We ran DFT-r2SCAN on an ordinary C–C bond carrying an added F atom near the interface of SiO2 on the polar surfaces of 4H-SiC (model 4) (1.1 Å into the 4H-SiC from interface 1, the Si face, (0001), of 4H-SiC against SiO2) (remark: one site in one model; the passivant doesn't stay bonded at the defect; the defect moves or rebonds away from this site; not checked against measurements) and found that its binding energy (positive if bound) relative to interstitial F 7.2 Å into the 4H-SiC (Fermi level at the VBM of 4H-SiC) is 3.26 eV.